Computed values

PET-OMat-S (machine-learned potential) gives tetragonal ordered In$_{0.5}$Ga$_{0.5}$Bi (#122) (remark: without LO-TO splitting) an ω$_{max}$(Γ) of 164 cm-1.

DFT (r2SCAN) gives Rb2AcBiS4 (P2/m) (at 2 GPa) (remark: without LO-TO splitting) an ω$_{max}$(Γ) of 266 cm-1.